DFT results

We ran r2SCAN+rVV10 on a single Pd adatom on Al(111) and found that its shortest distance to an Al atom at the transition state of the lowest-barrier hop is 2.34 Å, its height above the topmost atom of the clean surface at the saddle point of the lowest-barrier hop is 1.57 Å and its abs(μ_spin) on the adatom (Hirshfeld, easiest-hop saddle) is 0.00 Bohr magnetons.